DFT results

| crystal | space group | case | theory | remark | result |
|---|---|---|---|---|---|
| HfO2 | Pca21 | Sc on Hf's site next to Ta on Hf's site, charge +1, spin 1/2, about C1 symmetry | DD-PBE0 on HSE06 geometries | the electron may be partly the host's own | total spin population on the Hf atoms -0.03 electrons; total spin population on the O atoms 1.04 electrons; total spin population on the Sc atoms -0.01 electrons; total spin population on the Ta atoms 0.00 electrons |
| HfZrO4 | Pc | La on Hf's site next to a vacancy of O, polar orthorhombic phase, Hf and Zr in alternate (001) planes, charge -2, spin 1/2, on the O site with 2 Hf and 1 Zr at a mean 2.11 Å, about C1 symmetry | PBEsol on HSE06 geometries | - | total spin population on the Hf atoms 0.15 electrons; total spin population on the La atoms 0.11 electrons; total spin population on the O atoms 0.35 electrons; total spin population on the Zr atoms 0.38 electrons |